Calculated properties

VFe2B2 (Pmmn) by r2SCAN (remark: the magnetic order is undecided) → net magnetization 1.01 μ_B/atom
Ca4AgPSe2 (Cmmm) by r2SCAN → atomic volume 26.9 Å³ per atom
β-MnB, transition: Curie by PBE disordered spins, mean field → Curie temperature T_C in the mean-field approximation from the spin-disordered state 781 K
Lu2Ni15Zn2 (R-3m) by r2SCAN → atomic volume 12.2 Å³ per atom
CoCr2O6 (P42/mnm) by r2SCAN+U → ΔE_f -1.68 eV per atom
Al3PSe3 (Pc) by HSE06 → theoretical energy band gap 2.22 eV
NaMnWBr6 (P312) by r2SCAN+U → ΔE_f -1.02 eV per atom
Ce2Ir6Zn11 (R-3m) by PBE → density ρ 11.57 g/cm^3, E_hull (compound itself excluded from the hull) 6 meV/atom, cohesive energy E_c 3.78 eV per atom, Fermi-level density of states 0.74 per eV per atom
Hf2TcIr (Fm-3m) by r2SCAN → density ρ 15.66 g/cm^3, cohesive energy E_c 7.45 eV per atom, Fermi-level density of states 0.15 per eV per atom
RbNaCrO4 (P63) by r2SCAN+rVV10 → bulk elastic modulus 28 GPa
TlScF4 (I4/mcm) by r2SCAN → ΔE_f -3.48 eV per atom
Cs4CuNiS4 (I222) by r2SCAN → largest site-resolved magnetic moment 1.45 μB, J_s 0.00 T, energy by which FM order is favored over the best competing order -7 meV per magnetic atom
CsSiCl3 (Pm-3m) by HSE06 → theoretical E_g^dir 0.08 eV
KVCl3 (P63/mmc) by PBE → net magnetization 0.00 μ_B/atom
monoclinic GaAlO3 by r2SCAN → density ρ 4.80 g/cm^3, cohesive energy E_c 5.66 eV per atom
Ca2La3Mn3O12 (P1) by r2SCAN+U → ΔE_f -2.97 eV per atom